Computed values

Compound & System & Theory & Remark & Result \\
\hline
amorphous InGaZnO4 & O atom (neighbours Zn at 1.89 Å (which has 4 O), In at 2.22 Å (6 O), In at 2.23 Å (6 O), In at 2.27 Å (6 O)), defect-free, quenched sample 8, 1 eV broadening, energy scale calibrated to ZnO's measured peak & LAK with a full core hole on r2SCAN geometries & such values missed their lab check; a learned potential made the glass & O K-edge absorption threshold (taken at a cross-section of 0.25 Mb) 531.94 eV; intensity-weighted mean energy of the O K-edge absorption (528–548 eV) 538.05 eV; X-ray absorption peak energy Ep (O K edge, 1st of 4 peaks) 534.0 eV; O K-edge XAS peak position (peak 2 of 4) 538.1 eV; energy of the 3rd of 4 absorption maxima at the oxygen K edge 541.0 eV; O K-edge NEXAFS peak position (4th of 4) 545.7 eV \\
low quartz (SiO2) & O-site Te, net spin 1 μB at charge +1 and 0 μB at charge 0 & HISS & such barriers missed their lab check, and real ones can be far lower & ΔEb for hole capture, q = 0 (classical, from potential energy curves along the configuration coordinate) 1.85 eV; non-radiative hole-capture barrier by Marcus theory, starting from charge state 0 1.65 eV \\